r²SCAN+rVV10 run on one Mo atom on free-standing monolayer 1H-MoS2 with one Mo vacancy (remark: this method missed its lab check) finished: binding energy at the global-minimum site with respect to the free atom, positive if bound = 13.54 eV, most favourable site energy per Mo atom relative to bulk Mo = -7.55 eV, energy at the most stable site relative to an adatom on the pristine sheet = -12.36 eV
harmonic transition-state theory on rev-vdW-DF2 run on H₂* + Cl* → HCl* + H* on Ru(0001) (6.9 Cl/nm² precoverage), simulation cell of 1.02 nm² in the surface plane (remark: this method missed its lab check on clean surfaces' barriers; an adsorbed state may be short-lived) finished: log₁₀(k_−1/s⁻¹), reverse step, per site with θ = 1 for each reacting adsorbate, T = 300 °C = 4.7
PBEsol on HSE06 geometries run on monoclinic HfO2 [P21/c], vacancy of Hf, charge -3, spin 1/2, about C1 symmetry (remark: this charge is never the stable one) finished: integrated spin density summed over all Hf sites = -0.01 electrons, integrated spin density summed over all O sites = 1.01 electrons
ωB97M-V//r²SCAN+rVV10 run on amorphous Si3N4 with 4.3 NH2 and 4.3 NH per nm², reaction C3H8Cl2NSi* + H* → C3H9Cl2NSi at a full inhibitor layer of trichloro(propyl)silane (bound by Si(nPr)Cl3 + H* → SiC3H7Cl2* + HCl; 2.6 per nm²), 1.16 nm² cell (remark: r2SCAN+rVV10 missed its lab check on layers' densities and losses; its edge-sharing tetrahedra may be unusually reactive; one patch of a glass that a learned potential made; the slab has a lower form) finished: energy barrier to reaction = 2.85 eV
PBEsol (partly with r²SCAN force constants) + T-matrix and Boltzmann transport run on bixbyite In2O3 [Ia-3], Pt on In's site, S6-symmetric In site, charge +1, no free-carrier scattering, 1e20 defects/cm³ (remark: the same calculation in r2SCAN missed its lab check on dopants that give free carriers) finished: lattice thermal conductivity at 300 K with defect scattering from the mass difference only = 11.8 W/mK
r2SCAN run on a-InGaZnO (In:Ga:Zn = 2:1:3), O atom (bonded to 1 In and 3 Zn; 3.59 Å from the defect) at an O vacancy (charge 0; the missing O was bonded to 2 In, 1 Ga and 1 Zn; nearest metals In at 1.9 Å, In at 2.2 Å, Ga at 2.4 Å, Zn at 3.0 Å and Zn at 3.4 Å) (remark: such values missed their lab check; a learned potential made the glass; includes a lasting rearrangement of the glass) finished: ¹⁷O C_Q = -1.82 MHz, ηQ = 0.23
RPBE//rev-vdW-DF2 run on surface reaction TiHBr₃* → TiBr₃* + H* on the Al-terminated γ-TiAl(110) surface (remark: this method puts whole depositions too far uphill; may include the slab's own magnetism) finished: reaction energy E_rxn, non-interacting separate adsorbates = -0.05 eV
PBEsol ΔSCF on r²SCAN+rVV10 geometries run on dimerized Si(100) (2×1) with a monolayer of H, one on each dimer atom, Cl atom (bonded to Nb; Cl-Nb 2.26 Å) of intact adsorbed NbCl5, at a coverage of 0.85/nm² (remark: its lab check passed, but had no case like this; less sure, as electrons probably drifted into a level that the hole pulls down) finished: EB(Cl 2p3/2) (adsorbate-free surface E_vac = 0, calibrated to one experimental line) = 204.31 eV
PBE0-D3(BJ) run on the gas-phase reaction ZrH4 + HF → ZrH3F + H2 (remark: not checked against measurements) finished: ΔH(298 K) of reaction = -235.8 kJ/mol, entropy of reaction at 298 K and 1 bar = -9 J/(mol K)
ωB97M-V/C-PCM//B3LYP-D4 run on the aqueous oxidation of the Si-Si bond of Si(SiH3)2(OH)-SiH3 (a cluster model of silicon) by HO2⁻, 4 further explicit waters, etchant at 1 mol/L, multistep oxidation (remark: this method missed its lab check) finished: free energy of the pre-reaction complex with respect to the isolated reactants at 25 °C = -21.1 kJ/mol, G(TS1) − G(separated reactants) for Si–O formation at 25 °C = 9.7 kJ/mol, ΔG(separated reactants → intermediate adduct) at 25 °C = -12.3 kJ/mol, TS2 free energy relative to the sum of the isolated reactants (Si-O forms as Si-Si and O-O break with H transfer, T = 25 °C) = 14.0 kJ/mol, Gibbs free energy change from the separated reactants to the product complex at 25 °C = -539.7 kJ/mol
r²SCAN-D4//ωB97X-D3(BJ) run on gaseous Al(iPr)Cl2, name: dichloro(isopropyl)aluminium (remark: this method's mean absolute error is over its lab check's limit) finished: vertical ionization energy = 9.59 eV
r2SCAN run on amorphous phase of InGaZnO₄ (270 K/ps quench), Ga atom (bonded to 4 O; to 5 O without the defect; 3.19 Å from the defect) at interstitial H (charge -1; as H on metal; nearest metals Zn at 1.7 Å, In at 1.8 Å, Zn at 2.9 Å, Ga at 3.2 Å and In at 3.4 Å) (remark: not checked against measurements; a learned potential made the glass; usually not the lowest form at this charge; includes a lasting rearrangement of the glass; without the cell's charged background, about 0.2 eV higher per unit of positive charge; with the core hole its sign may differ) finished: initial-state chemical shift of the Ga 1s binding energy from its mean in the defect-free film = 0.15 eV, Ga 1s binding energy shift in the initial-state approximation, relative to the same atom without the defect = 0.30 eV